| Compound | Space group | Case | Theory | Result | observed |
|---|---|---|---|---|---|
| CuZn<sub>2</sub>AlSe<sub>4</sub> | I-42m | - | r2SCAN | volumetric mass density 5.03 g/cm³; signed distance to the hull of all other phases (positive above) 0 meV/atom; atomization energy per atom 3.37 eV per atom | - |
| ordered MgGeSb<sub>0.5</sub>P<sub>1.5</sub> | C2 | - | r2SCAN | volumetric mass density 3.52 g/cm³; signed distance to the hull of all other phases (positive above) 74 meV/atom; atomization energy per atom 3.29 eV per atom | - |
| Cu(CO<sub>3</sub>)(OH) | P6<sub>3</sub>/m | - | r²SCAN+rVV10 | volumetric mass density 2.44 g/cm³; signed distance to the hull of all other phases (positive above) 96 meV/atom; atomization energy per atom 4.65 eV per atom | - |
| orthorhombic barium digermanide | - | - | r²SCAN+rVV10 | volumetric mass density 5.22 g/cm³; signed distance to the hull of all other phases (positive above) -48 meV/atom; atomization energy per atom 4.09 eV per atom | density 5.14 g/cm³ (orthorhombic BaSi2 type) |
| Sr2CoTeO6 | P21/c | - | r²SCAN+U | volumetric mass density 6.02 g/cm³; signed distance to the hull of all other phases (positive above) -42 meV/atom | - |
| KLiBeH<sub>4</sub> | Pnma | - | r2SCAN | volumetric mass density 1.07 g/cm³; signed distance to the hull of all other phases (positive above) 19 meV/atom; atomization energy per atom 2.57 eV per atom | - |
| Ca<sub>2</sub>InOsO<sub>6</sub> | P2<sub>1</sub>/c | - | r2SCAN | volumetric mass density 6.53 g/cm³; signed distance to the hull of all other phases (positive above) 0 meV/atom; atomization energy per atom 5.42 eV per atom | - |
| Th2S3-type titanium(III) oxide | - | - | r2SCAN | volumetric mass density 5.31 g/cm³; signed distance to the hull of all other phases (positive above) -19 meV/atom; atomization energy per atom 6.73 eV per atom | Ti2O3 (R-3c): density 4468 kg/m³, cohesive energy 6.666 eV per atom |
| perovskite lanthanum scandate | - | - | r2SCAN | volumetric mass density 5.78 g/cm³; signed distance to the hull of all other phases (positive above) -63 meV/atom; atomization energy per atom 7.13 eV per atom | density 5.786 g/cm³ (perovskite, from unit-cell volume) |
| barite-type CaSO4 | Pnma | - | r2SCAN | volumetric mass density 3.20 g/cm³; signed distance to the hull of all other phases (positive above) 44 meV/atom; atomization energy per atom 5.08 eV per atom | CaSO4 (Cmcm): density 2.96 g/cm³ (anhydrous), cohesive energy 4.9883 eV per atom (298.15 K, enthalpy of atomisation at 298 K) |
| CuAu<sub>2</sub>NbTe<sub>4</sub> | P-42m | - | r²SCAN+rVV10 | volumetric mass density 7.76 g/cm³; signed distance to the hull of all other phases (positive above) -7 meV/atom; atomization energy per atom 3.85 eV per atom | - |
| CdAlSbTe | R3m | - | r²SCAN+rVV10 | volumetric mass density 4.96 g/cm³; atomization energy per atom 2.77 eV per atom; D(E<sub>F</sub>) 0.141 per eV per atom | - |
| α-Zr | P63/mmc | no spin | r2SCAN | volumetric mass density 6.44 g/cm³; atomization energy per atom 5.67 eV per atom; D(E<sub>F</sub>) 0.766 per eV per atom | Zr (hexagonal, P63/mmc): density 6.49 g/cm³; Zr (α, P63/mmc): cohesive energy 141.6 kcal/mol (standard sublimation enthalpy) |
| Ni2Te3O8 | C2/c | - | r²SCAN+U | volumetric mass density 5.64 g/cm³; signed distance to the hull of all other phases (positive above) -19 meV/atom | - |
| elpasolite Cs2LiYCl6 | Fm-3m | - | r²SCAN+rVV10 | volumetric mass density 3.40 g/cm³; signed distance to the hull of all other phases (positive above) -28 meV/atom; atomization energy per atom 4.08 eV per atom | density 3.31 g/cm³ |
| MnFe<sub>4</sub>Si<sub>3</sub> | Amm2 | - | r2SCAN | volumetric mass density 6.49 g/cm³; signed distance to the hull of all other phases (positive above) 15 meV/atom; atomization energy per atom 4.76 eV per atom; D(E<sub>F</sub>) 0.60 per eV per atom | - |
| In<sub>2</sub>TeS<sub>4</sub> | I4/m | - | r2SCAN | volumetric mass density 4.31 g/cm³; signed distance to the hull of all other phases (positive above) 47 meV/atom; atomization energy per atom 3.20 eV per atom | - |
| CaGa<sub>3</sub> | Pm-3m | - | r2SCAN | volumetric mass density 5.25 g/cm³; signed distance to the hull of all other phases (positive above) 195 meV/atom; atomization energy per atom 2.94 eV per atom; D(E<sub>F</sub>) 0.36 per eV per atom | - |
| K2Na4Zn2O5 | P42/mnm | - | r²SCAN+rVV10 | volumetric mass density 3.09 g/cm³; signed distance to the hull of all other phases (positive above) 40 meV/atom; atomization energy per atom 3.33 eV per atom | - |
| Ag<sub>2</sub>ZnMnO<sub>4</sub> | P2/m | - | r²SCAN+U | volumetric mass density 6.90 g/cm³; signed distance to the hull of all other phases (positive above) -20 meV/atom | - |
| ScCu<sub>2</sub>P<sub>2</sub> | P-3m1 | - | r2SCAN | volumetric mass density 5.05 g/cm³; signed distance to the hull of all other phases (positive above) -21 meV/atom; atomization energy per atom 4.49 eV per atom; D(E<sub>F</sub>) 0.40 per eV per atom | - |
| MnPd3Zn12 | P4/mmm | - | PBEsol | volumetric mass density 8.90 g/cm³; signed distance to the hull of all other phases (positive above) 35 meV/atom; D(E<sub>F</sub>) 0.33 per eV per atom | - |
| La<sub>2</sub>Mo<sub>2</sub>O<sub>7</sub> | Pnnm | - | r²SCAN+U | volumetric mass density 6.56 g/cm³; signed distance to the hull of all other phases (positive above) 67 meV/atom | - |
| Co5Ge | Cmmm | - | r2SCAN | volumetric mass density 8.97 g/cm³; signed distance to the hull of all other phases (positive above) 69 meV/atom; atomization energy per atom 4.55 eV per atom; D(E<sub>F</sub>) 0.60 per eV per atom | - |